| formula | symmetry | functional | surface energy [J/m2] |
|---|---|---|---|
| CoRuGa (21-30) | P6_3/mmc | DFT-r2SCAN | 1.75 |